Calculated properties

## LaLiSe₂ (space group R3̄m)
DFT-r2SCAN results
hole effective mass m<sub>h</sub>* harmonically averaged over directions: 0.894 m0

## Be<sub>4</sub>CsP<sub>3</sub> (space group P4/mmm)
LAK results
hole effective mass m<sub>h</sub>* harmonically averaged over directions: 0.345 m0